First-principles data

[ωB97M-V//r2SCAN+rVV10] (0001) surface of GaN with three quarters of the topmost gallium atoms capped by NH2 and the remainder by NH3, etch step *Ga + *NH2 + HCl(g) → *Ga-Cl + NH3(g) (HCl turning NH2 into NH3), 1.05 nm² slab cell (remark: not checked against measurements; a higher saddle may lie on the way; the polar slab has an unscreened field; the saddle covers only a later part of the step; the saddle covers only part of the step; the saddle may be that of another motion): reverse reaction barrier with the products still adsorbed = 1.19 eV
[rev-vdW-DF2] β-phase Si3N4 (0001) surface with areal densities of 6.0 NH2/nm² and 6.0 NH/nm², band of the Si-N stretch of NH2 bonded to Si (mixed with the motion of the slab's own bonds; 5 modes per cell) at the reacting site before the step Ru(dmbd)(CO)3 → Ru(dmbd)(CO)2* + CO (dmbd = 2,3-dimethylbutadiene), 1.5 nm² per periodic cell: average length of the stretching bonds = 1.741 Å
[DFT-r2SCAN] amorphous Ga-Zn oxide (Ga:Zn = 1:1), Ga atom (bonded to 4 O; 3.85 Å from the defect) at interstitial H (charge -1; as H on metal; nearest metals Zn at 1.6 Å, Zn at 1.8 Å, Ga at 3.1 Å, Ga at 3.1 Å and Zn at 3.3 Å) (remark: not checked against measurements; a learned potential made the glass; usually not the lowest form at this charge; without the cell's charged background, about 0.2 eV higher per unit of positive charge; with the core hole its sign may differ): Ga 1s XPS binding energy shift (initial-state approximation) referenced to the mean of all Ga sites in the defect-free film = -0.39 eV, initial-state Ga 1s core-level shift (CLS) from the same atom's binding energy in the pristine structure = 0.09 eV
[HSE06 on r2SCAN geometries] In-Ga-Zn oxide (amorphous, 1:4:1 metal atomic ratio), O atom (bonded to 1 In and 2 Ga; 2.58 Å from the defect) at interstitial H (charge -1; as H on metal; nearest metals Ga at 1.5 Å, Ga at 2.6 Å, Ga at 2.6 Å, In at 2.9 Å and Zn at 3.2 Å) (remark: such values missed their lab check; a learned potential made the glass; usually not the lowest form at this charge; includes a lasting rearrangement of the glass): ¹⁷O quadrupolar coupling constant C_Q = 5.45 MHz
[DFT-HSE06] 4H-SiC in P63mc, Be on Si's site next to Ga on Si's site, 4H polytype, charge 0, spin 1/2, on the hexagonal site of Si and the hexagonal site of Si, about C1 symmetry, nucleus: Si with 4 C at 1.86 to 1.90 Å, 1.86 Å from the atom with the most spin (remark: not fully relaxed; probably depends on the cell's size; the isotropic part lacks core polarization): ²⁹Si isotropic hyperfine coupling constant = 13.2 MHz, anisotropic ²⁹Si hyperfine constant b (A∥ = a + 2b) = 0.24 MHz
[B3LYP-D4/C-PCM] SiGe cluster model SiH(GeH3)(OH)-GeH3 at the first transition state of its H3PO4-facilitated Si–Ge hydrolysis in water, 3 further explicit waters, etchant at 1 mol/L, direct path with no adduct; at this point: Si-O forms, Si-Ge breaks and H transfer: d(Si–Ge) for the bond to the leaving group = 3.037 Å, absolute value of the imaginary frequency = 72 cm^-1, silicon–oxygen separation along the forming bond = 1.714 Å, bond angle between the attacking and departing groups = 174 degrees
[PBE0-D3(BJ)/SMD//B3LYP-D4 with no outer waters] aqueous conversion of [Cr(C2H6NO)(H2O)4]²⁺ (octahedral, quartet, ligand bound by 1 alcohol O and 1 amine N) to [Cr(C2H7NO)(OH)(H2O)4]²⁺ (octahedral, quartet, ligand bound by 1 alcohol O, protonated at amine N), balanced by liquid water; ligand, in any protonation state: ethanolamine (remark: not checked against measurements): standard Gibbs energy change at 25 °C = 10.5 kJ mol⁻¹
[transition-state theory on r2SCAN+rVV10] single Mg adatom at a B-type step on Mg(0001) (remark: this method missed its lab check on barriers; the prefactor is assumed, and may be tenfold off; only a scale, as the barrier is under 3 kT): kex,down per path (T = 25 °C) = 1.4e+12 s⁻¹, kex,down per path (T = 100 °C) = 1.4e+12 s⁻¹, kex,down per path (T = 250 °C) = 1.5e+12 s⁻¹, kex,down per path (T = 400 °C) = 1.5e+12 s⁻¹
[DFT-r2SCAN] In-Ga-Zn oxide (amorphous, 3:2:1 metal atomic ratio), O atom (bonded to 1 In, 1 Ga and 1 Zn; 3.31 Å from the defect) at an O vacancy (charge +2; the missing O was bonded to 1 In, 1 Ga and 1 Zn; nearest metals In at 2.2 Å, Ga at 2.5 Å, Zn at 2.7 Å, Zn at 2.7 Å and In at 3.5 Å) (remark: such values missed their lab check; a learned potential made the glass): ¹⁷O quadrupolar coupling constant C_Q = 4.38 MHz, asymmetry parameter η of the electric field gradient tensor = 0.64
[rev-vdW-DF2//r2SCAN+rVV10] amorphous Ta2O5 with 4.7 OH per nm², reaction O-H* + O-HfCl3* → (O)2HfCl2* + HCl (later ligand exchange; following O-H* + HfCl4 → O-HfCl3* + HCl; the grafted Hf is bonded to two O and one OH of the surface), 1.27 nm² cell (remark: r2SCAN+rVV10 missed its lab check on barriers; may be largely strain; one patch of a glass that a learned potential made): activation energy = 0.88 eV, reverse barrier relative to an intermediate state = 0.21 eV, effective energy barrier including the desorption step (largest climb from any state to any later state) = 0.96 eV
[G0W0@ωB97X-D3(BJ)//ωB97X-D3(BJ)] gaseous InMe(OEt), name: ethoxo(methyl)indium (remark: not checked against measurements): binding energy of occupied level 7, counted from the highest, with levels of like energy grouped = 12.9 eV, binding energy of occupied level 8, counted from the highest, with levels of like energy grouped = 13.2 eV, binding energy of occupied level 9, counted from the highest, with levels of like energy grouped = 13.9 eV, binding energy of occupied level 10, counted from the highest, with levels of like energy grouped = 14.1 eV, binding energy of occupied level 11, counted from the highest, with levels of like energy grouped = 14.1 eV, binding energy of occupied level 12, counted from the highest, with levels of like energy grouped = 15.0 eV
[DFT-r2SCAN] amorphous InGaZnO4 (a-InGaZnO4), O atom (bonded to 2 In and 2 Zn; 3.22 Å from the defect) at an O vacancy with one H 3.5 Å away (charge -1; as H on metal; the missing O was bonded to 3 In and 1 Ga; the metals nearest to the vacant site are In at 1.6 Å, In at 1.8 Å, In at 2.2 Å, Zn at 3.5 Å and Ga at 3.6 Å) (remark: not checked against measurements; a learned potential made the glass; metals trap two of the electrons, and in HSE06 such forms are almost never as stable as charge +1; without the cell's charged background, about 0.2 eV higher per unit of positive charge; with the core hole its sign may differ): O 1s XPS binding energy shift (initial-state approximation) referenced to the mean of all O sites in the defect-free film = 0.32 eV, initial-state O 1s core-level shift (CLS) from the same atom's binding energy in the pristine structure = -0.05 eV